Computed values

At the SevenNet-0 (machine-learned potential) level, AlB2-type TiB2 (P6/mmm) (+1.12% shear strain between [0001] and [1-100]) shows a minimum optical phonon frequency ω_min at the Γ point (imaginary modes negative) of 348.6 cm-1.

At the DFT-r2SCAN level, ScLuAl2S6 (P21/c) shows a calculated energy band gap of 1.24 eV.

At the DFT-r2SCAN level, Ba3ZrSn2O9 (Pmmm) (same cell size and shape as Pb3ZrSn2O9) shows an average electron effective mass of 0.29 mₑ.

At the DFT (LDA) level, FeTe (Cmme) ((001) biaxial strain, ε∥ = +2.4%, ε⊥ = 0) shows a magnetic moment per atom of 0.00 μ_B/atom.

According to PBEsol0, cubic Ag2O has a calculated min. direct gap of 1.929 eV. Measurements on Ag2O (Pn-3m) find a band gap of 1.2 eV (approximate value).

At the DFT-PBEsol level, MnZnS2 (Cm) (+1.5% isotropic strain within the (010) plane) shows a calculated energy band gap of 1.02 eV.

According to DFT-PBEsol, HfZr2GeO8 (P-4m2) (under 16 GPa pressure) has a lattice constant a of 3.446 Å, a unit-cell edge length c of 10.15 Å, a ρ_calc of 7.741 g/cc, a mean nearest-neighbour distance of 1.990 Å, a minimum distance from Ge to its nearest neighbors of 1.941 Å and a longest Ge bond length in the first coordination shell of 1.941 Å.

According to DFT-PBEsol, Cu2CN2 (I4/mmm) (-1.5% isotropic strain within the (100) plane) has a volume per atom of 11.8 Å³/atom.